Calculations on the etch step (*Si)SiCl3 + HCl(g) → *SiH + SiCl4(g) (HCl breaking the last Si-Si back bond; once the site has reacted with 2 HCl) on Si0.5Ge0.5(100)(2×1) with two Cl per dimer (one on each atom) (at the Si initially coordinated to three Cl (2.04, 2.04, 2.04 Å) and one Si (2.38 Å), cleavage of its 2.38 Å bond, 1.22 nm² surface cell) with HSE06-D3(BJ)//r2SCAN+rVV10 (remark: not checked against measurements; includes the strain of a crowded layer; may include the relief of strain in an etched pit; one random arrangement of the alloy) yield an E_rxn (non-interacting products minus non-interacting reactants) of -1.01 eV, a ΔE (separated reactants → adsorbed products) of -1.54 eV and an energy required to desorb the volatile reaction product of 0.53 eV.
Calculations on C2H5* → CH3CH* + H* on the Si/Ti-terminated C54-TiSi2(131) surface (lattice parameters a < b < c) with rev-vdW-DF2 (remark: not checked against measurements) yield a reaction energy relative to isolated adsorbed species, without coadsorbate interactions of -0.10 eV.
Calculations on the reaction Hf(NH2)Cp2* + H* → Hf(NH2)(Cp)* + CpH* on Hf/N-terminated HfN(100) with rev-vdW-DF2 (remark: this method puts whole depositions too far uphill) yield a reaction energy relative to isolated adsorbed species, without coadsorbate interactions of 0.16 eV.
Calculations on the ligand transfer F* + HBr → Br* + HF, which hands Br to a top Hf atom (originally bonded to 5 F and 3 O) on fluorinated monoclinic HfO2(-111) surface at a F coverage of 18.3 nm⁻² (1.31 nm^2 surface supercell) with rev-vdW-DF2//r2SCAN+rVV10 (remark: not checked against measurements; a surface atom is also pulled from its site; other bonds change too; the product has a lower form; the starting site has a lower form; the surface is metastable, as it has a lower form) yield an energy of the separated products relative to the separated reactants of 0.68 eV and an energy of the desorbed gaseous product relative to its adsorbed state of 0.79 eV.
With r2SCAN+rVV10, we obtain for the reaction CH3* + H* → CH4(g) (recombinative desorption) at two bonded surface atoms (Ga-CH3 and Sb-H) on GaAs (110) surface, otherwise clean (periodic surface cell, 1.35 nm²) (remark: not checked against measurements) an energy change of reaction, final state = separated products of -0.45 eV, a reaction energy to the adsorbed products, before desorption of -0.63 eV and an energy needed to release the adsorbed product into the gas phase of 0.18 eV.
With r2SCAN+rVV10//rev-vdW-DF2, we obtain for the reaction Zr(CH3)Cp2* → ZrCp2* + CH3* on Si-terminated ZrSi2(021) (axes c < a < b) (remark: this method puts whole depositions too far uphill) a reaction energy relative to isolated adsorbed species, without coadsorbate interactions of -1.20 eV.
Calculations on the reaction S-S + CH3OH → S-OCH3 + H-S of one molecule with one S-S bond in GeS2 in the amorphous state (at one 2.06 Å bond picked for a low product, with the attacked S bonded to 1 S and 1 Ge, and the leaving S to 1 S and 1 Ge at an angle of 95° to the bond) with rev-vdW-DF2 on r2SCAN+rVV10 geometries (remark: the same calculation in r2SCAN+rVV10 missed its lab check on reaction energies; a learned potential made the glass) yield a product-state energy with the free molecule plus empty glass as the zero of energy (negative = more stable) of 0.50 eV.
Calculations on the elementary step HCN* → CH* + N* on the Al/Cu-terminated θ-CuAl2(101) surface with rev-vdW-DF2 (remark: not checked against measurements; the surface itself rearranges) yield a reaction energy relative to isolated adsorbed species, without coadsorbate interactions of -0.51 eV.
Calculations on CH3OH* to CH3* + OH* conversion on an acac-precovered Mo(110) surface (2.3 acac per nm²) (1.75 nm² cell, acac: acetylacetonate) with r2SCAN+rVV10//rev-vdW-DF2 (remark: not checked against measurements; the layer rearranges into a lower form than its reference; the layer has a lower arrangement that the search missed) yield a reaction energy relative to isolated adsorbed species, without coadsorbate interactions of -1.83 eV.
With rev-vdW-DF2, we obtain for the reaction NiCl2* → NiCl* + Cl* on Al-terminated Ni2Al3(10-11) (remark: this method puts whole depositions too far uphill) a reaction energy relative to isolated adsorbed species, without coadsorbate interactions of -0.26 eV.
With r2SCAN on r2SCAN+rVV10 geometries, we obtain for the reaction Si-N + HCl → Si-Cl + H-N of one molecule with one Si-N bond in Hf2Si2O5N2 in the amorphous state (at one 1.78 Å bond picked for a low product and as typical, with the attacked Si bonded to 3 O and 1 N, and the leaving N to 3 Si at angles of 116° and 120° to the bond) (remark: the same calculation in r2SCAN+rVV10 missed its lab check on reaction energies; a learned potential made the glass; the search is unsure in glasses with a metal; the molecule falls apart with no barrier) a product-state energy with the free molecule plus empty glass as the zero of energy (negative = more stable) of -0.83 eV.
With optB88-vdW//rev-vdW-DF2, we obtain for the reaction Ni(dmap)2* → Ni(CH3N(CH3)CH2C(CH3)O)(dmap)* + H* on Ni/Si-terminated NiSi(111) (dmap: 1-dimethylamino-2-propoxide) (remark: this method puts whole depositions too far uphill) a reaction energy relative to isolated adsorbed species, without coadsorbate interactions of 0.38 eV.